Computed values

scheelite-type CaMoO4 (applied [110]–[001] shear of +6.75%) was studied in WC, where its strain energy equals 6.349 meV/atom and its stress in shear equals 2.344 GPa. Within MACE-MPA-0 (machine-learned potential), Au3In2 (P-3m1) (ε_biax = -0.8% in the (10-10) plane) is found to have a strain energy of 0.114 meV/atom and an average of the two in-plane principal stresses (tension taken as positive) of -0.103 GPa. Within SevenNet-l3i5 (machine-learned potential), Mn3PdTi4 (P4/mmm) (uniaxial [110] strain of -0.8%) is found to have a strain energy of 0.422 meV/atom and a uniaxial tensile stress (negative in compression) of -1.209 GPa. Within PBEsol, O16SeSr2TeV4 (C2/m) (uniaxial [100] strain of +1.5%) is found to have a strain energy of 0.391 meV/atom and a uniaxial tensile stress (negative in compression) of 0.824 GPa. Within LDA, Hg2SSe3Zn2 (P3m1) (ε_biax = +1.6% in the (0001) plane) is found to have a strain energy of 3.718 meV/atom and an average of the two in-plane principal stresses (tension taken as positive) of 1.591 GPa. CoV3 (Pm-3n) (uniaxial [110] strain of +3%) was studied in MEAM (force field), where its strain energy equals 6.565 meV/atom and its uniaxial tensile stress (negative in compression) equals 5.434 GPa. C18H16N2O4 (P-1) (ε_biax = -2% in the (100) plane) was studied in r2SCAN+D3(BJ), where its strain energy equals 0.397 meV/atom and its average of the two in-plane principal stresses (tension taken as positive) equals -0.388 GPa. Within PBEsol, BaSr2Ti3O9 (P-3m1) (+2.4% uniaxial strain along [11-20]) is found to have a strain energy of 5.858 meV/atom and a uniaxial tensile stress (negative in compression) of 6.647 GPa. HfO8Ti3 (Cm) (under biaxial strain of +2% in the (001) plane, other dimensions fixed) was studied in PBEsol, where its strain energy equals 11.07 meV/atom and its average of the two in-plane principal stresses (tension taken as positive) equals 7.436 GPa. stannite CdCu2Se4Sn (applied [100]–[001] shear of +6.75%) was studied in PET-MAD-S 1.6 (machine-learned potential), where its strain energy equals 10.40 meV/atom and its stress in shear equals 2.014 GPa. Within PBEsol, 36H-CSi (ε_biax = -1.5% in the (0001) plane) is found to have a strain energy of 8.951 meV/atom and an average of the two in-plane principal stresses (tension taken as positive) of -9.514 GPa. B3Ga2N5 (Cm) (ε_biax = +0.75% in the (010) plane) was studied in r²SCAN, where its strain energy equals 1.818 meV/atom and its average of the two in-plane principal stresses (tension taken as positive) equals 5.275 GPa. Within HSE06, Mn2Al3Ga3 (C222) (+2.4% biaxial strain in the (001) plane, other dimensions held) (remark: doubtful) is found to have a strain energy of 8.786 meV/atom and an average of the two in-plane principal stresses (tension taken as positive) of 3.327 GPa. GePrTi (P4/nmm) (ε_biax = +1.6% in the (100) plane) was studied in SevenNet-l3i5 (machine-learned potential), where its strain energy equals 3.355 meV/atom and its average of the two in-plane principal stresses (tension taken as positive) equals 1.448 GPa. Within PET-OMAD-S (machine-learned potential), Ta6WMo (I4/mmm) (-0.5% biaxial strain in the (110) plane) is found to have a strain energy of 0.559 meV/atom and an average of the two in-plane principal stresses (tension taken as positive) of -1.041 GPa. Ga4Al2As3Sb3 (P3m1) (+3% biaxial strain in the (0001) plane, other dimensions held) was studied in r²SCAN, where its strain energy equals 20.15 meV/atom and its average of the two in-plane principal stresses (tension taken as positive) equals 3.957 GPa. Co5PtCu (I4mm) (+0.75% shear strain between [110] and [001]) was studied in EAM (force field), where its strain energy equals 0.197 meV/atom and its stress in shear equals 0.719 GPa. Co4NbRu (F-43m) (ε_biax = +0.75% in the (111) plane) was studied in MACE-MPA-0 (machine-learned potential), where its strain energy equals 1.556 meV/atom and its average of the two in-plane principal stresses (tension taken as positive) equals 2.636 GPa. Within r2SCAN+D3(BJ), Hf2ZrTiSe8 (P2) (+0.8% biaxial strain in the (100) plane) is found to have a strain energy of 1.265 meV/atom and an average of the two in-plane principal stresses (tension taken as positive) of 1.121 GPa. Ag2Co2Ir3 (Cm) (under biaxial strain of +1.6% in the (001) plane, other dimensions fixed) was studied in r²SCAN (remark: doubtful), where its strain energy equals 8.783 meV/atom and its average of the two in-plane principal stresses (tension taken as positive) equals 5.892 GPa. Within PET-MAD-S 1.6 (machine-learned potential), Cu3Ni3Sn2 (Pm) (+2.4% biaxial strain in the (010) plane) is found to have a strain energy of 9.859 meV/atom and an average of the two in-plane principal stresses (tension taken as positive) of 4.720 GPa. α-AgGaO2 (R-3m) (+1.6% axial strain along [0001] at fixed cross-section) was studied in LDA, where its strain energy equals 4.075 meV/atom and its uniaxial tensile stress (negative in compression) equals 7.349 GPa. Within PET-OMat-S (machine-learned potential), CoNi2Ru (Imm2) (+1.5% axial strain along [001] at fixed cross-section) is found to have a strain energy of 2.611 meV/atom and a uniaxial tensile stress (negative in compression) of 4.668 GPa. Within SevenNet-l3i5 (machine-learned potential), AgNb5 (Cmmm) (uniaxial [001] strain of +1.6%) is found to have a strain energy of 0.680 meV/atom and a uniaxial tensile stress (negative in compression) of 0.752 GPa. stannite Cu2SiTe4Zn (I-42m) (ε_biax = +1.5% in the (110) plane) was studied in PBEsol, where its strain energy equals 3.778 meV/atom and its average of the two in-plane principal stresses (tension taken as positive) equals 1.560 GPa. LaO3Y (R-3) (ε_biax = -1.5% in the (11-20) plane) was studied in PBEsol, where its strain energy equals 3.806 meV/atom and its average of the two in-plane principal stresses (tension taken as positive) equals -2.631 GPa. Within PET-MAD-S 1.6 (machine-learned potential), Zr3Co4Si4 (Immm) (-1.6% biaxial strain in the (001) plane) is found to have a strain energy of 8.421 meV/atom and an average of the two in-plane principal stresses (tension taken as positive) of -6.212 GPa. Co2RhNi2Al5 (Amm2) (+1% biaxial strain in the (010) plane) was studied in PBEsol, where its strain energy equals 2.822 meV/atom and its average of the two in-plane principal stresses (tension taken as positive) equals 3.659 GPa. Ba2LaNbO6 (C2/m) (uniaxial [010] strain of -1.5%) was studied in PBEsol, where its strain energy equals 1.676 meV/atom and its uniaxial tensile stress (negative in compression) equals -2.137 GPa. Within PET-OMat-S (machine-learned potential), Ag6CaGe2 (P4/mmm) (ε_biax = -2% in the (001) plane) is found to have a strain energy of 2.592 meV/atom and an average of the two in-plane principal stresses (tension taken as positive) of -1.069 GPa. AlGa2N3 (P3m1) (ε_biax = +1% in the (0001) plane) was studied in PBEsol, where its strain energy equals 2.649 meV/atom and its average of the two in-plane principal stresses (tension taken as positive) equals 4.188 GPa. CdMg2S2Te (Cmc2_1) (under biaxial strain of +4.5% in the (001) plane, other dimensions fixed) was studied in r²SCAN, where its strain energy equals 35.29 meV/atom and its average of the two in-plane principal stresses (tension taken as positive) equals 4.422 GPa.